Crystal; Symmetry; System; Functional; Work function [eV]
Sc2Cr4Si5; Ibam; (010) surface, ending in Si over Cr; r2SCAN meta-GGA; 5.1
La4Rh3; No. 220; (110) facet, outermost layer Rh, subsurface Rh and La; r2SCAN meta-GGA; 2.6
BaN2; No. 15; (001) facet, outermost layer Ba, subsurface N; r2SCAN meta-GGA; 3.1
Laves phase U2Fe3Ge; No. 194; (10-11) facet, outermost layer a half layer of U, subsurface 2 Fe; r2SCAN meta-GGA; 3.8
Ta6SnSb; No. 200; (100) facet, outermost layer a half layer of Ta2Sb, subsurface Ta; r2SCAN meta-GGA; 4.2
CuSi2P3; No. 44; (010) facet, outermost layer SiP, subsurface CuP; r2SCAN meta-GGA; 5.1
Ti2VIr; No. 40; (111) facet, outermost layer TiV, subsurface TiV and 2 Ir; r2SCAN meta-GGA; 3.8
BaV6O11; No. 194; (10-11) facet, outermost layer O, subsurface a half layer of O and V; r2SCAN meta-GGA; 5.2
HoRu2SiC; Cmcm; (100) surface, ending in HoRu2SiC over HoRu2SiC; r2SCAN meta-GGA; 4.1
Sc2HfP3; No. 12; (010) facet, outermost layer ScHfP2, subsurface ScHfP2; r2SCAN meta-GGA; 3.8
GdCuGe; P63/mmc; (10-10) surface, ending in 2 Gd over CuGe; r2SCAN meta-GGA; 2.6
Ti3Zn3N; Fd-3m; (100) surface, ending in half a plane of Ti over Ti; r2SCAN meta-GGA; 3.6
Sc3NiAl3Ge2; No. 189; (0001) facet, outermost layer Sc3Ni, subsurface Al3Ge2; r2SCAN meta-GGA; 3.8
ZrRh3B; No. 221; (110) facet, outermost layer a half layer of Rh, subsurface ZrRhB; r2SCAN meta-GGA; 4.0
A15 V3Co; -; (110) facet, outermost layer V, subsurface V and Co; r2SCAN meta-GGA; 4.2
CaCuSn3; No. 65; (001) facet, outermost layer a half layer of CaSn, subsurface CuSn2; r2SCAN meta-GGA; 3.8
double perovskite LiBa2OsO6; -; (100) facet, outermost layer LiOsO4, subsurface O; r2SCAN meta-GGA; 5.8
Mn2FeGe3; No. 65; (001) facet, outermost layer 2 Ge, subsurface Mn2FeGe; r2SCAN meta-GGA; 5.0
Ta3SiC2; No. 194; (0001) facet, outermost layer Ta, subsurface C; r2SCAN meta-GGA; 4.8
EuIn2P2; P63/mmc; (0001) surface, ending in In over P; r²SCAN+rVV10; 4.3
Hf3Zr3In2; No. 47; (001) facet, outermost layer 2 Hf, subsurface ZrIn; r2SCAN meta-GGA; 4.0
VCr2AlB4; Pmmm; (100) surface, ending in Cr2B2 over VAlB2; r2SCAN meta-GGA; 5.0
Hf2Pt2InSb; I-42d; (001) surface, ending in Hf2InSb over 2 Pt; r2SCAN meta-GGA; 3.7
Au4In; C2/m; (001) surface, ending in Au over Au and Au; r2SCAN meta-GGA; 4.9